Computed values

According to r²SCAN+rVV10, the CuAu(101)/BN(0001) (layered boron nitride structure) interface has an equilibrium interfacial distance d0 of 3.24 Å.
At the r²SCAN+rVV10 level, the Co(0001)/ZrSiO4(100) (zircon type) interface shows an equilibrium interfacial distance d0 of 1.83 Å.
According to r²SCAN+rVV10, the K(110)/ZrO2(110) (polar orthorhombic hafnia structure) interface has an equilibrium interfacial distance d0 of 2.07 Å.
At the r²SCAN+rVV10 level, the Ag(001)/TeO2(101) (paratellurite type) interface shows an equilibrium interfacial distance d0 of 2.31 Å.
According to r²SCAN+rVV10, the Al3Sc(111)/LiGaO2(010) (β-NaFeO2 type) interface has an equilibrium interfacial distance d0 of 1.99 Å.
At the r²SCAN+rVV10 level, Pd(001) on ZnO(10−10) (wurtzite structure) shows an equilibrium interfacial distance d0 of 1.91 Å.
According to r²SCAN+rVV10, the TiAl(101)/WO3(001) (monoclinic tungsten trioxide type) interface has an equilibrium interfacial distance d0 of 0.81 Å.